First-principles data

compound  symmetry  theory  result
Ca2CuAu3  Fmmm  r²SCAN  DOS at E_F with SOC 0.33 per eV per atom
La2MgPt4Si3  P-4m2  r²SCAN  electronic DOS at the Fermi energy 0.40 per eV per atom
MoRhIr6  P-6m2  r²SCAN  electric field gradient V_zz at Mo -1.52 ×10²¹ V/m²; asymmetry parameter of the electric field gradient at Mo 0.00; modulus of the molybdenum nuclear quadrupole coupling e²Qq/h 0.806 MHz; highest NQR transition frequency for Mo 0.242 MHz
Ca2PdSi3  Fmmm  r²SCAN  electronic DOS at the Fermi energy 0.34 per eV per atom
AgPbMgCl5  C2/c  r2SCAN+rVV10  E_hull 95 meV atom⁻¹; crystal binding energy relative to isolated atoms 3.29 eV per atom; density 4.14 g/cm3; ΔE_f with SOC -1.418 eV per atom
AuSn2Bi  R3m  r2SCAN+rVV10  PDOS(E_F) of gold 5d orbitals per eV per atom of Au 0.12; PDOS(E_F) of tin 5s orbitals per eV per atom of Sn 0.11; PDOS(E_F) of tin 5p orbitals per eV per atom of Sn 0.50; PDOS(E_F) of bismuth 6s orbitals per eV per atom of Bi 0.037; PDOS(E_F) of bismuth 6p orbitals per eV per atom of Bi 0.71
Hf2Ni2Ir4B  I4/mmm  r²SCAN  Ni-site μ_spin magnitude (incl. SOC) 0.31 Bohr magnetons
VSb2 (vanadium diantimonide)  C2/m  r²SCAN  bulk modulus B_0 80 GPa
TlAgTeCl6  P312  r2SCAN+rVV10  calculated E_g 2.39 eV
Ta4Mo3Mn  P4/mmm  r²SCAN  average Bader volume per Ta atom 15.3 Å^3; average Bader volume per Mo atom 17.5 Å^3; average Bader volume per Mn atom 14.6 Å^3
Fe3Co3Ge2  Pmmm  r²SCAN  bulk modulus B_0 194 GPa
VSe2O6  P4cc  r2SCAN+U  V 3d orbital occupancy per atom 3.0; occupied V 3d band center relative to the valence band maximum -3.24 eV; Se 4p orbital occupancy per atom 2.0; occupied Se 4p band center relative to the valence band maximum -5.93 eV; O 2p orbital occupancy per atom 4.7; occupied O 2p band center relative to the valence band maximum -3.83 eV